Computed values

formula & space group & case & theory & remark & orientationally averaged effective hole mass (harmonic average) [m_e] \\
\hline
BaSrNb4O12 & P2/m & -1.2% biaxial strain in the (100) plane & DFT (PBEsol) & doubtful & 1.746 \\